According to r2SCAN+D3(BJ), a neutral Ge monovacancy (V_{Ge}) in WGeAs in C2/m, #12 (36-atom supercell, referenced to the pure elements) has a defect formation energy of 3.3 eV.
At the PBEsol+DMFT level, a TaPd2Cu(110) slab in P4/mmm, #123 (thickness t = 4.0 Å) shows a maximum PM-phase persistent d-shell moment of 0.025 Bohr magnetons, a largest unscreened (instantaneous) d-shell local moment of 0.737 Bohr magnetons and a mass enhancement m*/m of 1.016.
At the HSE level, a substitutional Bi impurity at the Te site (Bi_{Te}) (next to 3 Au, 1 Sb and 2 Sn) in AuSnSbTe3 in P21/m, #11 (1 out of 12) shows a substitution energy of 0.7 eV.
According to r²SCAN, FrYO2 in P63/mmc has a cell parameter a of 3.576 Å and a c of 13.90 Å.
At the PET-OMAD-S (machine-learned potential) level, Hf3ZrC2N2 in R3m, #160 shows a formation energy of -1.5 eV atom⁻¹.
According to HSEsol, Hg2ZnS3 in Cmc21, #36 has an average electron effective mass of 0.10 mₑ.
At the GGA-PBEsol level, a RbMgIrCl6(11-20) slab in P312, #149 (thickness t = 12.5 Å) shows an electron affinity of 5.2 eV.
According to r²SCAN, a Co2Al3(10-11) slab in R-3m, #166 (thickness t = 7.1 Å) has a workfunction of 4.3 eV.